Computed values

r2SCAN+rVV10 run on free-standing (101) slab of polar orthorhombic (Pca21) HfO2 with 8 cation layers, polar c axis, coverage of 5 H2O per 36 Å² on each face (remark: not checked against measurements; it may have no barrier to the lower form; some molecules are loosely bound and turn easily; sensitive to the arrangement of H; only metastable; the k-mesh can miss a band edge) finished: Eea relative to the bulk conduction-band edge (positively polarised face) = 0.97 eV, bulk-based EA of the negatively polarized surface = 4.00 eV
r2SCAN+rVV10//rev-vdW-DF2 run on surface dissociation step CH3CH2CH2C* + * → CH3CH2CHC* + H* on Al/Rh-terminated RhAl(110) (remark: the same calculation in rev-vdW-DF2 missed its lab check) finished: activation energy from the adsorbed reactant = 0.46 eV
ωB97X-D3(BJ) run on gaseous GaH2(OH2)⁺, singlet, cation of: aquadihydridogallium finished: distance from central Ga to ligand H = 1.527 Å, Ga–O interatomic distance = 2.009 Å, H-Ga-H bond angle = 155 deg, θ_H-Ga-O = 103 deg
PBE0-D3(BJ) run on gaseous SiCl3N(C(CH3)(NCH3))(CH3) finished: longest silicon-chlorine bond length = 2.12 Å
optB88-vdW//rev-vdW-DF2 run on surface reaction Zn(C2H5)Cl_ads → ZnCl_ads + C2H5_ads over Mo(110) (remark: the same calculation in rev-vdW-DF2 missed its lab check; only an estimate, as no saddle converged; a reactant or product has no intact minimum) finished: energy of the activated complex relative to the reactant in the gas phase = -0.40 eV
scalar-relativistic MP2 run on neutral H atom interacting with a neutral Cl atom in vacuum, lowest electronic state found, head-on collision, vs. center-of-mass energy (remark: not checked against measurements) finished: closest-approach distance at 1000 eV = 0.1214 Å, closest-approach distance at 3000 eV = 0.0567 Å
RPBE//rev-vdW-DF2 run on reaction AlH(acac)* → Al(acac)* + H* on Al/Ni-terminated NiAl(110), acac: acetylacetonate finished: activation energy from the adsorbed reactant = 0.14 eV
optB88-vdW//PBE0-D3(BJ) run on gas-phase reaction CH3CH(CH3)NCHCHNC(CH2)CH3 → CH3CHNCHCHNC(CH2)CH3 + CH3 finished: reaction enthalpy at 298 K = 261.0 kJ/mol
r2SCAN+rVV10 run on Si(100)-(2×1) with the dangling bond of each dimer atom saturated by H, band of the wag of CH2 bonded to C and Si (mixed with the rock of CH3 bonded to C; one mode per cell) at the reacting site after the step Si-H* + Si(nPr)Cl3 → Si-Si(nPr)Cl2* + HCl, cell covering 1.2 square nanometres (remark: the product may have lower forms) finished: relative contribution of the named vibration to the band = 71 %
ωB97X-D3(BJ) run on gaseous Ru(CO)(PMe3)⁻, doublet, anion of: carbonyl(trimethylphosphine)ruthenium finished: energy of zero-point vibrations = 3.325 eV
PBE0-D3(BJ)/SMD//B3LYP-D4 run on aqueous cleavage of the P-O bond of PO(OH)2-OPO(OH)2 (a cluster model of phosphosilicate glass) by F⁻, 1 M etchant, 3 more waters treated explicitly, associative channel (remark: this method missed its lab check) finished: overall free-energy barrier ΔG‡ (25 °C, largest climb from the reactants or any earlier minimum) = 90.8 kJ/mol, base-10 logarithm of the per-bond Eyring rate in s⁻¹ at 25 °C and an etchant concentration of 1 mol L⁻¹ = -3.1
r²SCAN run on Ca-Si co-doped wurtzite AlN with 25% Ca and 25% Si on the cation sites, zero stress, one Al24Ca12Si12N48 special quasirandom structure (SQS) finished: basal-plane static dielectric constant at fixed strain = 10.45, εzz (static, z ∥ c) at constant strain = 13.09
HSE06 on r2SCAN geometries run on low-density amorphous structure of InGaZnO4 at 4.75 grams per cubic centimetre, O atom (bonded to 2 In and 1 Ga at 1.85 to 2.17 Å), quenched sample no. 8, free of defects (remark: such values missed their lab check; a learned potential made the glass) finished: ¹⁷O C_Q = 5.99 MHz
PBEsol ΔSCF on r2SCAN+rVV10 geometries run on Ir(111) (clean surface), Si atom (in SiH; bonded to H, and to 3 Ir of the surface; one of 2 alike) of reacted Si2H6 (split into H2Si2 (on Ir) and 4 × H (on Ir)), adsorbate coverage of 0.98 per nm² (remark: not checked against measurements; other products may be lower) finished: Si 2p3/2 core-level shift relative to Si bonded to 3 H and one Si in gas-phase Si2H6 after adding the work function of the adsorbate-free surface = -1.07 eV
RPBE//rev-vdW-DF2 run on AlH(CH3)2 + RuCl2(CO)3 → AlH(CH3)2Cl + RuCl(CO)3 reaction with all species adsorbed on Al-terminated RuAl(100) (remark: close to its periodic image, so may depend on the cell's size; only an estimate, as no saddle converged) finished: ETS − EIS, with the reactants adsorbed separately as the initial state = 0.39 eV
r²SCAN run on Al atom inserted into amorphous Na2Si2O5, Fermi level at the middle of the band gap (remark: not checked against measurements; a learned potential made the glass) finished: stable charge state q = 3 e
optB88-vdW//rev-vdW-DF2 run on surface reaction CHCCHCHCHC_ads → CHCCH_ads + CHCHC_ads over Rh(211) (remark: not checked against measurements) finished: ΔE of reaction with adsorbates at infinite separation = 0.17 eV
r²SCAN run on amorphous oxide of In and Zn in the atomic ratio 1:1, In atom (neighbours O at 2.09, 2.19, 2.21, 2.28, 2.29 and 2.30 Å; nearest metal In at 3.22 Å; 4.86 Å from the defect) at an O vacancy (charge +1; the missing O was bonded to 4 In; nearest metals In at 2.1 Å, In at 2.3 Å, In at 2.4 Å, In at 2.4 Å and Zn at 3.3 Å) (remark: not checked against measurements; a learned potential made the glass; it may ionize in a larger cell; this method's Ga and In couplings were 30 to 70% too small in two measured radicals; the isotropic part lacks core polarization; this form is never the stable one in HSE06) finished: isotropic hyperfine parameter a for In-115 = 149 MHz, smallest-magnitude principal value of the ¹¹⁵In hyperfine tensor = 147 MHz, A_mid(¹¹⁵In) (hyperfine principal value of intermediate magnitude) = 147 MHz, ¹¹⁵In hyperfine coupling tensor principal component (largest in magnitude) = 153 MHz
r2SCAN+rVV10 run on Bi_3 cluster on the clean α-Al2O3(0001) surface, energetically best mounded or standing shape finished: r_min(Bi-Bi) within the cluster = 2.86 Å, closest contact with a surface Al atom = 3.00 Å, total Bader charge of the cluster = 0.10 e, net spin magnetisation of the cluster by Hirshfeld partitioning = 0.9 μ_B, adhesion energy relative to the free cluster frozen in its supported geometry (positive = bound) = 1.06 eV
r2SCAN ΔSCF on r2SCAN+rVV10 geometries run on SiO2(101) (α-cristobalite, 4.9 Si–CH3 nm⁻²), surface Si atom (bonded to 3 O and C; 1.7 Å below the surface's top heavy atom; one of 4 alike) (remark: its lab check passed, but had no case like this) finished: EB(Si 2p3/2) (E_vac = 0, calibrated to one experimental line) = 107.06 eV, Si 2p3/2 core-level shift with respect to the substrate line = -0.41 eV, Si 2p3/2 XPS shift due to initial-state effects, measured from the substrate's own peak = -0.40 eV, final-state relaxation term in BE(Si 2p3/2) − BE(substrate Si 2p3/2) = -0.01 eV
r²SCAN run on non-crystalline In–Ga–Zn oxide with [In]:[Ga]:[Zn] = 1:3:2, O atom (bonded to 3 Ga; 3.08 Å from the defect) at an O vacancy (charge 0; the missing O was bonded to 1 In, 1 Ga and 1 Zn; nearest metals Zn at 1.7 Å, In at 2.0 Å, Ga at 2.6 Å, Zn at 3.2 Å and Ga at 3.6 Å) (remark: such values missed their lab check; a learned potential made the glass) finished: ¹⁷O C_Q = 5.52 MHz, ηQ = 0.22
B2GP-PLYP-D3(BJ)//ωB97X-D3(BJ) run on gaseous WO2F2, name: difluorodioxotungsten (remark: not checked against measurements) finished: adiabatic ionization energy (AIE) = 12.20 eV, vertical EA = 0.30 eV, EA (adiabatic) = 1.53 eV, anion VDE = 2.50 eV
ωB97M-V/SMD//B3LYP-D4 with 12 explicit outer waters run on aqueous [Fe(NH3)2(OH)(H2O)2]⁺ ion, trigonal bipyramidal, quintet finished: total IAO charge on the outer water molecules = 0.02 e
LDA run on tetragonal-phase ZrO2 with space group P42/nmc, coherent with the (111) plane of the polar phase at -3% biaxial strain, in its own most stable orientation (remark: the same calculation in r2SCAN+rVV10 missed its lab check) finished: direction-averaged clamped-strain static permittivity = 29.7, zero-frequency out-of-plane permittivity, strain-clamped, with the fourfold axis roughly 55° from the film normal = 32.6, minimum principal value of the static relative permittivity tensor at fixed strain = 18.7, intermediate principal clamped static permittivity ε^S = 33.4, maximum principal value of the clamped static dielectric tensor (constant strain) = 37.1
r2SCAN+rVV10 run on isolated Sb atom on suspended pristine bilayer SiO2 (hexagonal) (remark: this method missed its lab check) finished: Eb at the lowest-energy site, relative to the free atom (positive = bound) = 0.15 eV, E_f at the lowest-energy site (μ_Sb = bulk Sb) = 2.64 eV
B2GP-PLYP-D3(BJ)//ωB97X-D3(BJ) run on gas-phase ion-pair formation e⁻ + BH(NMe2)2 → B(NMe2)2⁺ + H⁻ + e⁻ (remark: not checked against measurements) finished: minimum energy thermochemically required for the reaction at 0 K = 8.77 eV
r²SCAN run on orthorhombic NiSi [Pnma, orthorhombic], MnP-type, b < a < c, uniaxial tension along [011], all other stress components relaxed finished: strain energy at 1% tensile strain = 0.9 meV per atom, strain energy at 2.5% tensile strain = 5.3 meV per atom, strain energy at 5% tensile strain = 19.0 meV per atom, strain energy at 6.2% tensile strain = 27.5 meV per atom, strain energy at 7.5% tensile strain = 36.3 meV per atom
ωB97M-V//ωB97X-D3(BJ) run on gas-phase dissociative ionization e⁻ + Nb(OMe)2 → Nb(OMe)⁺ + OCH3 + 2 e⁻ (remark: not checked against measurements) finished: minimum energy thermochemically required for the reaction at 0 K = 11.19 eV
ωB97M-V//ωB97X-D3(BJ) run on gas-phase reaction XeF2⁻ → XeF + F⁻ (remark: not checked against measurements) finished: D(0 K) = 1.53 eV
rev-vdW-DF2 run on H–O bond scission of OH* to H* + O* over Ru(10-11) (remark: not checked against measurements) finished: ΔE of reaction with adsorbates at infinite separation = -0.59 eV
r²SCAN run on interstitially C-doped Σ17 (1 -5 5)/(-7 -1 1) asymmetric GB (61.9°) in CoSi2 (C1, fluorite), rank 1 among 107 sites, lowest MLIP energy first, solute density 0.99 nm⁻² (remark: not checked against measurements; may depend on the cell's size) finished: ΔE_seg relative to the lowest-energy bulk site in CoSi2 (negative values favor segregation) = -1.11 eV
ωB97M-V//ωB97X-D3(BJ) run on gas-phase dissociation As(NMe2)3⁺ → As(NMe2)2 + NMe2⁺ (remark: not checked against measurements; a ground state's spin is unsure; the ion is taken intact, though it has a lower isomer) finished: D(0 K) = 3.99 eV